Calculated properties

Pd13 Si2 in P-1, substitutional Ge on the Si site (Ge_Si), 1 in 4 / r2SCAN meta-GGA / substitution energy E_sub 0.64 eV
Gd1 Mn1 Si1 in P4/nmm, substitutional Sb on the Si site (Sb_Si), 1 in 8 / r2SCAN meta-GGA / substitution energy E_sub -0.96 eV
Mo2 S8 V1 Zr1 in Pmm2, substitutional Te on the S site (Te_S) (next to 2 Mo and 1 V), 1 in 16 / DFT-LDA (remark: doubtful: it includes the strain energy of another functional's geometry) / substitution energy E_sub 1.00 eV
Ag2 H1 P1 S4 in P1, substitutional Si on the P site (Si_P), 1 in 4 / DFT (PBEsol) / substitution energy E_sub -0.58 eV